Computed values

crystal & case & theory & bond distance of the new Al-Ge bond in the product state [Å] & bond distance of the new C-Ge bond in the product state [Å] \\
\hline
2×1 reconstruction of the clean Ge(001) surface & reaction Al(CH3)3(g) → Al(CH3)2* + CH3* (dissociative adsorption; the two halves go to the two atoms of one dimer) at whichever two nearby dimer atoms give the lowest path (bare Ge and bare Ge), cell cross-section 2.56 nm² parallel to the surface & r2SCAN+rVV10 & 2.44 & 1.97 \\